Simulation summary

Calculations on gaseous PF2Br (name: bromodifluorophosphine) with binary-encounter-Bethe (BEB) theory on Hartree-Fock orbitals with an ωB97M-V threshold (remark: not checked against measurements) yield an electron-impact TICS at 100 eV of 7.93 Å², an electron-impact TICS at 200 eV of 6.54 Å², an electron-impact TICS at 500 eV of 3.99 Å² and an electron-impact TICS at 1000 eV of 2.46 Å².

Calculations on gaseous MgMeCl (name: chloro(methyl)magnesium) with binary-encounter-Bethe (BEB) theory on Hartree-Fock orbitals with an ωB97M-V threshold (remark: not checked against measurements) yield an electron-impact TICS at 100 eV of 8.58 Å², an electron-impact TICS at 200 eV of 6.47 Å², an electron-impact TICS at 500 eV of 3.64 Å² and an electron-impact TICS at 1000 eV of 2.17 Å².